Simulation summary

AlH2Cl3 (#63); r2SCAN+rVV10; energy separation between the two highest valence bands: 0.07 eV
Au2Sb3Xe2F19 (#2); r2SCAN+rVV10; energy separation between the two highest valence bands: 0.65 eV
ordered Rb0.5Li0.5BiMo2O8 (#15); r2SCAN meta-GGA; energy separation between the two highest valence bands: 0.00 eV
cesium calcium dysprosium chloride CsCaDyCl6 (#149); r2SCAN+rVV10; energy separation between the two highest valence bands: 0.00 eV
hafnium iron ruthenium germanide HfFeRuGe (#216); r2SCAN meta-GGA; energy separation between the two highest valence bands: 0.00 eV
BiZnO3 (R3); r2SCAN meta-GGA; energy separation between the two highest valence bands: 0.93 eV
silver magnesium oxide Ag4MgO6 (#166); r2SCAN meta-GGA; energy separation between the two highest valence bands: 0.00 eV
Hg2SeO2F2 (#13); r2SCAN+rVV10; energy separation between the two highest valence bands: 0.14 eV
lithium barium selenide Li2BaSe2 (#139); r2SCAN meta-GGA; energy separation between the two highest valence bands: 0.25 eV
potassium actinium telluride KAcTe2 (#166); r2SCAN+rVV10; energy separation between the two highest valence bands: 0.00 eV
cesium erbium yttrium sulfide Cs3ErY2S6 (#12); r2SCAN+rVV10; energy separation between the two highest valence bands: 0.00 eV
rubidium thallium fluoride Rb5TlF6 (#12); r2SCAN meta-GGA; energy separation between the two highest valence bands: 1.19 eV
Sc3Al3C2O5 (#194); r2SCAN meta-GGA; energy separation between the two highest valence bands: 0.00 eV
potassium yttrium scandium selenide K4Y3ScSe8 (#166); r2SCAN+rVV10; energy separation between the two highest valence bands: 0.00 eV
C16H24Br2N4O2S2 (#2); r2SCAN+rVV10; energy separation between the two highest valence bands: 0.28 eV
KVO2(HPO4) (#61); r2SCAN meta-GGA; energy separation between the two highest valence bands: 0.00 eV
KPO2NH (#148); r2SCAN meta-GGA; energy separation between the two highest valence bands: 0.00 eV
lanthanum tungsten nitride LaWN3 (#40); r2SCAN meta-GGA; energy separation between the two highest valence bands: 0.17 eV
barium promethium fluoride BaPm2F8 (#12); r2SCAN meta-GGA; energy separation between the two highest valence bands: 0.08 eV
Ca4AsTe2Br (#10); r2SCAN+rVV10; energy separation between the two highest valence bands: 0.00 eV
CsRb2Bi (Fm-3m); r2SCAN+rVV10; energy separation between the two highest valence bands: 0.00 eV
RhIr(BO3)2 (#148); r2SCAN meta-GGA; energy separation between the two highest valence bands: 0.06 eV
C18H14OS2 (#2); r2SCAN+rVV10; energy separation between the two highest valence bands: 0.02 eV
CsAcGeO4 (#11); r2SCAN meta-GGA; energy separation between the two highest valence bands: 0.06 eV
PtGeO4 (#10); r2SCAN meta-GGA; energy separation between the two highest valence bands: 1.01 eV
GeTa2O6 (#9); r2SCAN meta-GGA; energy separation between the two highest valence bands: 0.70 eV
rhombohedral BaBiO3 (R-3); r2SCAN meta-GGA; energy separation between the two highest valence bands: 1.43 eV
C20H20Br4O8 (#2); r2SCAN+rVV10; energy separation between the two highest valence bands: 0.74 eV
Bi6ZnO7(PO4)2 (#5); r2SCAN meta-GGA; energy separation between the two highest valence bands: 0.00 eV
SnC5ONH4SCl (P-1); r2SCAN+rVV10; energy separation between the two highest valence bands: 0.14 eV
Ru4H3BC12O12 (#8); r2SCAN+rVV10; energy separation between the two highest valence bands: 0.06 eV
monoclinic Cu2SiS3 (#9); r2SCAN meta-GGA; energy separation between the two highest valence bands: 0.06 eV